Calculated properties

At the r²SCAN+rVV10 level, P21/c As2S3(010) on P-6c2 BaTiSi3O9(0001) shows a work of separation of 0.18 J/m², a shortest distance across of 3.00 Å and an interface dipole of 0.03 eV.

At the r²SCAN+rVV10 level, Mo(110) on a TiC(110) substrate shows a work of separation of 4.81 J/m², a work of adhesion (at most twice the metal's surface energy) of 4.81 J/m² and a contact angle of 65 degrees.

According to r²SCAN+rVV10, C2/m Ni3Sn4(100) on P4/nmm WO3(001) (remark: this method failed a lab check: work of separation) has a work of separation of 0.90 J/m².

At the r²SCAN+rVV10 level, SiO2(100) (I-42d)/InS(010) shows a work of separation of 0.81 J/m² and an interface dipole of -0.69 eV.

At the r²SCAN+rVV10 level, NbAs(001)/cubic CdS(110) (remark: this method failed a lab check: work of separation) shows a work of separation of 0.47 J/m².

At the r²SCAN+rVV10 level, P-3m1 PtSe2(0001) on Imma Zn2SnO4(001) [spinel (100)] (remark: this method failed a lab check: work of separation) shows a work of separation of 0.42 J/m².

According to r²SCAN+rVV10, NdHg(100)/NbAs(001) (remark: the work of separation and contact potential missed their lab checks) has a work of separation of 2.54 J/m² and a contact potential of -1.28 eV.

At the r²SCAN+rVV10 level, Pm-3m LaMg(100) on P-62m TaN(11-20) shows a work of separation of 2.54 J/m² and a contact potential of -2.55 eV.

According to r²SCAN+rVV10, c-BN(110)/trigonal GeO2(10-11) has a work of separation of 1.01 J/m² and an interface dipole of -0.10 eV.

According to r²SCAN+rVV10, CaAgAs(10-10)/hexagonal CdS(0001)A has a work of separation of 1.30 J/m², a shortest distance across of 2.79 Å and an interface dipole of -1.30 eV.

At the r²SCAN+rVV10 level, MgAg(100)/trigonal GeO2(10-11) (remark: this method failed a lab check: work of separation) shows a work of separation of 2.12 J/m².

At the r²SCAN+rVV10 level, I41md NbAs(001) on P42/mnm MoO2(001) (remark: the work of separation and contact potential missed their lab checks) shows a work of separation of 2.43 J/m² and a contact potential of 0.20 eV.

According to r²SCAN+rVV10, Cu3VS4(100)/MgTe(11-20) has a work of separation of 0.33 J/m².

According to r²SCAN+rVV10, NbO(100)/NbP(001) (remark: the work of separation and contact potential missed their lab checks) has a work of separation of 3.14 J/m² and a contact potential of -1.11 eV.

According to r²SCAN+rVV10, P6/mmm SrAg5(0001) on R-3c Al6Ge5(10-11) (remark: this method failed a lab check: work of separation) has a work of separation of 1.58 J/m².

At the r²SCAN+rVV10 level, Nb2Se3(10-1)/Pd2Si(10-10) shows a work of separation of 0.96 J/m², a shortest distance across of 2.48 Å and a contact potential of 0.16 eV.

According to r²SCAN+rVV10, F-43m InAs(100) on F-43m GaSb(100), fit 2 has a work of separation of 1.74 J/m² and an interface dipole of -0.02 eV.

According to r²SCAN+rVV10, InGaSb2(001) [zincblende (100)]/CuInTe2(001), fit 3 has a work of separation of 1.37 J/m² and an interface dipole of 0.13 eV.

According to r²SCAN+rVV10, P21/m ZrS3(001) on Fd-3m C(110) has a work of separation of 0.49 J/m² and an interface dipole of 0.02 eV.

At the r²SCAN+rVV10 level, ZrN(100)/In2O3(100) (remark: this method failed a lab check: work of separation) shows a work of separation of 2.13 J/m².

According to r²SCAN+rVV10, PtTe2(0001)/BP(111)B (remark: this method failed a lab check: work of separation) has a work of separation of 0.67 J/m².

According to r²SCAN+rVV10, rhombohedral Al2O3(01-12)/trigonal GeO2(10-11) has a work of separation of 1.90 J/m² and an interface dipole of -0.75 eV.

At the r²SCAN+rVV10 level, CaBr2(110)/B(10-11) shows a work of separation of 0.45 J/m² and an interface dipole of -0.20 eV.

At the r²SCAN+rVV10 level, Ba2ZnBi2(010)/SiO2(110) (I-42d) shows a work of separation of 0.55 J/m² and an interface dipole of -0.95 eV.

According to r²SCAN+rVV10, CaGa4O7(20-1)/BaAgP(0001) has a work of separation of 1.79 J/m² and an interface dipole of 1.69 eV.

According to r²SCAN+rVV10, CaNb2O4(100)/GaAs(110) has a work of separation of 0.79 J/m² and an interface dipole of -0.45 eV.

At the r²SCAN+rVV10 level, MgGeP2(101)/MgGeAs2(101), fit 2 shows a work of separation of 0.99 J/m² and an interface dipole of 0.01 eV.

According to r²SCAN+rVV10, FeNi3(111)/TaN(10-10) (P-62m) has a work of separation of 3.69 J/m², a shortest distance across of 2.04 Å and a contact potential of 0.41 eV.

According to r²SCAN+rVV10, Cd(0001)/MgSc2S4(100) (remark: this method failed a lab check: work of separation) has a work of separation of 0.55 J/m².

According to r²SCAN+rVV10, I-42d SiO2(100) on P-4m2 AlInP2(100) [zincblende (110)] has a work of separation of 1.39 J/m² and an interface dipole of -0.09 eV.

At the r²SCAN+rVV10 level, Pnma PtSi(011) on Cm B4C(010) (remark: this method failed a lab check: work of separation) shows a work of separation of 2.94 J/m².

At the r²SCAN+rVV10 level, Zn2PN3(100)/AlPO4(10-10) shows a work of separation of 0.76 J/m² and an interface dipole of -0.91 eV.